When the gas-phase ion-pair formation e⁻ + InMe2(nBu) → InMe2⁻ + nBu⁺ (rearranged) + e⁻ is calculated with r2SCAN-D4//ωB97X-D3(BJ) (remark: not checked against measurements), the thermochemical threshold at 0 K is 8.18 eV.
When the gas-phase dissociative ionization e⁻ + Ni(NMe2) → Ni + NMe2⁺ + 2 e⁻ is calculated with CCSD(T)//ωB97X-D3(BJ) (remark: not checked against measurements; spin-contaminated; a ground state's spin is unsure; the ion is taken intact, though it has a lower isomer), the thermochemical threshold at 0 K is 11.38 eV.
When electron-impact cracking of V(NH2)4 gas to V(NH2)3⁺ + NH2 + 2e⁻ is calculated with CCSD(T)//ωB97X-D3(BJ) (remark: not checked against measurements; some of this molecule's thresholds have a large triples correction), the thermochemical threshold at 0 K is 10.24 eV.
We ran ωB97M-V//ωB97X-D3(BJ) on the gas-phase dissociative electron attachment e⁻ + SbBr3 → SbBr2 + Br⁻ (remark: not checked against measurements) and found that its thermochemical threshold at 0 K is -0.59 eV.
We ran r2SCAN-D4//ωB97X-D3(BJ) on OH⁻ formation from gaseous In(OH)3 by electron-induced ion-pair dissociation, leaving In(OH)2⁺ (remark: not checked against measurements) and found that its thermochemical threshold at 0 K is 9.51 eV.
We ran PBE0-D3(BJ)//ωB97X-D3(BJ) on the gas-phase dissociative ionization e⁻ + P(OMe)3 → P(OMe)2⁺ + OCH3 + 2 e⁻ (remark: not checked against measurements) and found that its thermochemical threshold at 0 K is 10.28 eV.
When dissociative electron attachment to gas-phase HfF2Cl2 yielding Cl⁻ and HfF2Cl is calculated with PBE0-D3(BJ)//ωB97X-D3(BJ) (remark: not checked against measurements), the thermochemical threshold at 0 K is 1.69 eV.
We ran PBE0-D3(BJ)//ωB97X-D3(BJ) on the gas-phase ion-pair formation e⁻ + GeH3(OiPr) → GeH2(OiPr)⁺ + H⁻ + e⁻ (remark: not checked against measurements) and found that its thermochemical threshold at 0 K is 9.87 eV.
We ran PBE0-D3(BJ)//ωB97X-D3(BJ) on the gas-phase reaction e + W(CO)2(N2) → CO⁺ + W(CO)(N2) + 2e (remark: not checked against measurements; a ground state's spin is unsure) and found that its thermochemical threshold at 0 K is 16.81 eV.
We ran r2SCAN-D4//ωB97X-D3(BJ) on the gas-phase dissociative electron attachment e⁻ + Si(NMe2)3(OMe) → Si(NMe2)2(OMe) + NMe2⁻ (remark: not checked against measurements) and found that its thermochemical threshold at 0 K is 3.48 eV.
We ran ωB97M-V//ωB97X-D3(BJ) on the gas-phase dissociative ionization e⁻ + InMe2(CF3) → InMe2 + CF3⁺ + 2 e⁻ (remark: not checked against measurements) and found that its thermochemical threshold at 0 K is 11.81 eV.
We ran PBE0-D3(BJ)//ωB97X-D3(BJ) on the gas-phase dissociative ionization e⁻ + GeF3(OH) → GeF3⁺ + OH + 2 e⁻ (remark: not checked against measurements) and found that its thermochemical threshold at 0 K is 14.39 eV.
When the gas-phase dissociative ionization e⁻ + RhOF2 → RhOF + F⁺ + 2 e⁻ is calculated with r2SCAN-D4//ωB97X-D3(BJ) (remark: not checked against measurements), the thermochemical threshold at 0 K is 21.40 eV.
When the gas-phase dissociative ionization e⁻ + SnMe3(SiH3) → SnMe2(SiH3)⁺ + CH3 + 2 e⁻ is calculated with CCSD(T)//ωB97X-D3(BJ) (remark: not checked against measurements), the thermochemical threshold at 0 K is 9.39 eV.
When the electron-attachment-induced fragmentation of vapor-phase C2H5Cl into C2H5⁻ and neutral Cl (parent molecule: chloroethane) is calculated with r2SCAN-D4//ωB97X-D3(BJ) (remark: not checked against measurements), the thermochemical threshold at 0 K is 3.85 eV.
When the gas-phase dissociative ionization e⁻ + NEtMe2 → NEtMe⁺ (rearranged) + CH3 + 2 e⁻ (parent molecule: ethyldimethylamine) is calculated with ωB97M-V//ωB97X-D3(BJ), the thermochemical threshold at 0 K is 8.43 eV.